DFT results

zincospiroffite (Zn2Te3O8)
functional: r2SCAN+rVV10
cohesive energy E_coh: 3.92 eV atom⁻¹

In2Ag2GeSe6 [#9]
functional: r2SCAN+rVV10
cohesive energy E_coh: 3.35 eV atom⁻¹

wüstite (FeO)
functional: DFT (r2SCAN)
cohesive energy E_coh: 4.99 eV atom⁻¹
experiment: cohesive energy = 4.84 eV per atom

WOCl4 [#79]
functional: r2SCAN+rVV10
cohesive energy E_coh: 4.19 eV atom⁻¹

phenacite-type Ge3N4
functional: DFT (r2SCAN)
cohesive energy E_coh: 4.56 eV atom⁻¹

orthorhombic Cr7C3
functional: DFT (r2SCAN)
cohesive energy E_coh: 4.64 eV atom⁻¹
experiment: Cr7C3 (trigonal, P31c): cohesive energy = 5.35 eV per atom (atomization energy from thermochemical data at 298 K)

CsCl-type PdSc
functional: DFT (r2SCAN)
cohesive energy E_coh: 4.97 eV atom⁻¹

CuH [P63mc]
functional: DFT (r2SCAN)
cohesive energy E_coh: 3.00 eV atom⁻¹